First-principles data

Formula & Symmetry & Functional & Result \\
\hline
rhombohedral SrCuAl$_{2}$ & No. 160 & r²SCAN & average Bader charge of Sr 1.32 e; average Bader charge of Cu -2.02 e; average Bader charge of Al 0.35 e \\
tetragonal BaPb$_{2}$IF$_{5}$ & No. 129 & r²SCAN & energy separation between the two highest valence bands 0.00 eV \\
NiPt5 & P-62m & r²SCAN & PDOS(E$_{F}$) of nickel 3d orbitals per eV per atom of Ni 1.29; PDOS(E$_{F}$) of platinum 5d orbitals per eV per atom of Pt 1.00 \\
cubic LiCe(BH$_{4}$)$_{3}$Cl & No. 217 & r²SCAN & conduction-band density-of-states effective mass 29 m_e; CB effective density of states at room temperature 3.9e+21 per cm³; energy separation to the next conduction band of the same spin 0.00 eV; E$_{CBM}$(opposite spin) − E$_{CBM}$ 0.86 eV; hole density-of-states effective mass 29 m_e; valence band effective density of states N$_{v}$ at room temperature 4e+21 per cm³ \\
hexagonal La$_{2}$Rh$_{6}$As$_{3}$ & No. 189 & r²SCAN & nearest-neighbour Rh–As distance 2.44 Å; nearest-neighbour La–Rh distance 2.91 Å \\
monoclinic K$_{2}$CoCl$_{4}$ & No. 11 & r2SCAN+U+rVV10 & nearest-neighbour Co–Cl distance 2.26 Å; nearest-neighbour K–Cl distance 3.07 Å \\
tetragonal Fe$_{2}$CrAl & No. 123 & r²SCAN & imaginary part of the interband dielectric function at 3 eV 19; imaginary part of the interband dielectric function at 5 eV 11 \\
ScHfZr2 & R3m & r²SCAN & magnetization M 0.16 μ_B/atom \\
tetragonal ScTi$_{2}$Ga$_{4}$ & No. 139 & r²SCAN & unsigned quadrupole coupling constant (QCC) of Ti 15.6 MHz; position of the highest-frequency peak in the titanium NQR spectrum 3.34 MHz; V$_{zz}$ at the Ga nucleus -7.61 ×10²¹ V/m²; asymmetry parameter η of the Ga EFG tensor 0.24; unsigned quadrupole coupling constant (QCC) of Ga 31.5 MHz; position of the highest-frequency peak in the gallium NQR spectrum 15.9 MHz \\
monoclinic Ba$_{2}$CeBe$_{2}$P$_{4}$ & No. 12 & r²SCAN & electron effective mass along the b axis 4.2 m_e; effective mass m$_{n}$* for electrons 5° away from the c axis 21 m_e; m$_{n}$* at 5° to the bc-plane normal 36 m_e \\
Y3Sc2 & R-3m & r²SCAN & resistivity × MFP, worst axis 64.1 ×10⁻¹⁶ Ω m² \\
Sr4RhAu & P4/mmm & r²SCAN & R(450 nm) 57 %; R(550 nm) 58 %; R(633 nm) 64 %; R(650 nm) 64 % \\
monoclinic RbBe$_{2}$InF$_{8}$ & No. 12 & r²SCAN & ΔE$_{f}$ -3.21 eV/atom \\
orthorhombic Ag$_{2}$Au$_{6}$Ge & No. 65 & r²SCAN & electronic density of states at the Fermi level N(E$_{F}$) 0.31 per eV per atom \\
orthorhombic Zr$_{3}$Co$_{3}$Ga & No. 63 & r²SCAN & number of electrons in occupied 4d states per Zr atom 3.1; occupied Zr 4d band centre relative to E$_{F}$ -2.26 eV; number of electrons in occupied 3d states per Co atom 7.9; occupied Co 3d band centre relative to E$_{F}$ -1.91 eV; number of electrons in occupied 4s states per Ga atom 1.2; occupied Ga 4s band centre relative to E$_{F}$ -7.38 eV \\
monoclinic PaS$_{3}$ & No. 11 & r2SCAN+rVV10 & S–S nearest-neighbor distance 2.09 Å; nearest-neighbour Pa–S distance 2.63 Å \\